At the LAK on r2SCAN geometries level, an O atom (bonded to 1 In, 1 Ga and 2 Zn; 2.77 Å from the defect) at an O vacancy (charge 0; the missing O was bonded to 1 In and 2 Zn; nearest metals Zn at 1.4 Å, In at 1.7 Å, Zn at 1.8 Å, In at 3.2 Å and Zn at 3.5 Å) in amorphous InGaZnO4 cooled from the melt at 270 K/ps (remark: such values missed their lab check; a learned potential made the glass; the structure isn't a minimum in HSE06) shows a quadrupole coupling C_Q of ¹⁷O of 2.51 MHz.
According to PBE0-D3(BJ)//ωB97X-D3(BJ), the gas-phase electron-impact dissociative ionization NFBr2 + e⁻ → Br⁺ + NFBr + 2e⁻ (remark: not checked against measurements) has a thermochemical threshold energy at 0 K of 12.81 eV.